Simulation summary

At the DD-RSH-CAM level, interstitial Cr in ZnTe in F-43m (remark: a lower state may be missing; the guest may have taken a host atom's site; this method missed its lab check) shows a lowest stable charge of -1 e.

At the HSE06 hybrid DFT level, silicon in an interstitial position in BN in F-43m (remark: a lower state may be missing; the guest may have taken a host atom's site; this method missed its lab check) shows a lowest stable charge of -1 e.